[CCSD(T)//ωB97X-D3(BJ)] electron-impact dissociative attachment of SnCl2I gas forming SnClI and Cl⁻ (remark: not checked against measurements): reaction threshold energy from thermochemistry at 0 K = -1.59 eV
[ωB97M-V//ωB97X-D3(BJ)] the gas-phase ion-pair formation e⁻ + CaF2 → CaF⁺ + F⁻ + e⁻ (remark: not checked against measurements): reaction threshold energy from thermochemistry at 0 K = 8.43 eV
[r2SCAN-D4//ωB97X-D3(BJ)] dissociative (e,2e) reaction of gas-phase LaBr yielding La⁺ and atomic Br (remark: not checked against measurements; includes a large, rough spin-orbit shift; a ground state's spin is unsure; an atom's spin-orbit lowering may be too small): reaction threshold energy from thermochemistry at 0 K = 10.03 eV
[CCSD(T)//ωB97X-D3(BJ)] gas-phase dissociative ionization e⁻ + Se(NEtMe)(OH) → Se(NEtMe) + OH⁺ + 2 e⁻ (remark: not checked against measurements): reaction threshold energy from thermochemistry at 0 K = 15.56 eV
[ωB97M-V//ωB97X-D3(BJ)] dissociative attachment process e + HfOBr2 → O + HfBr2⁻ in the gas phase (remark: not checked against measurements): reaction threshold energy from thermochemistry at 0 K = 5.81 eV
[PBE0-D3(BJ)//ωB97X-D3(BJ)] the gas-phase dissociative ionization e⁻ + Mg(O2CH)2 → Mg(O2CH)⁺ + O2CH + 2 e⁻ (remark: not checked against measurements): reaction threshold energy from thermochemistry at 0 K = 12.44 eV
[r2SCAN-D4//ωB97X-D3(BJ)] gas-phase dissociative electron attachment e⁻ + Cu(acac)(C2H4) → Cu(acac)⁻ + C2H4, acac: acetylacetonato (remark: not checked against measurements): reaction threshold energy from thermochemistry at 0 K = 1.50 eV
[B2GP-PLYP-D3(BJ)//ωB97X-D3(BJ)] the gas-phase dissociative electron attachment e⁻ + Si(CH2SiMe3)(OMe)3 → Si(OMe)3 + CH2SiMe3⁻ (remark: not checked against measurements): reaction threshold energy from thermochemistry at 0 K = 3.38 eV
[ωB97M-V//ωB97X-D3(BJ)] gas-phase dissociative electron attachment e⁻ + In(NMe2) → In + NMe2⁻ (remark: not checked against measurements): reaction threshold energy from thermochemistry at 0 K = 1.95 eV
[r2SCAN-D4//ωB97X-D3(BJ)] gas-phase dissociative ionization e⁻ + GaCl2(StBu) → GaCl2 + StBu⁺ (rearranged) + 2 e⁻ (remark: not checked against measurements): reaction threshold energy from thermochemistry at 0 K = 9.48 eV
[PBE0-D3(BJ)//ωB97X-D3(BJ)] the gas-phase dissociative electron attachment e⁻ + BMe → B⁻ + CH3 (remark: not checked against measurements): reaction threshold energy from thermochemistry at 0 K = 3.45 eV
[B2GP-PLYP-D3(BJ)//ωB97X-D3(BJ)] electron-impact dissociative attachment of AsOCl2 gas forming AsCl2 and O⁻ (remark: not checked against measurements): reaction threshold energy from thermochemistry at 0 K = 1.75 eV